Formula & Symmetry & Method & Result \\
\hline
L12 Ir3Zr & - & SevenNet-l3i5 (machine-learned potential) & B0 273 GPa \\
Ba2BiTaO6 & C2/m & DFT-r2SCAN & volume 15.8 Å^3/atom \\